Simulation summary

Crystal & Case & Functional & Remark & 50% accumulation frequency of the lattice thermal conductivity [THz] & Λ_ph at 50% cumulative κ_ph [nm] \\
\hline
β-SiC & Ba atom occupying a C lattice site (BaC), defect charge +4, conc. 1E20 cm-3, temp. 300 K, relaxation-time approx., w/o free-carrier scattering & PBEsol (partly with r2SCAN force constants) + T-matrix and Boltzmann transport & the same calculation in r2SCAN missed its lab check on dopants that give free carriers; the defect's scattering is probably a little low; from a small supercell, whose images affect the defect strongly & 4.6 & 210 \\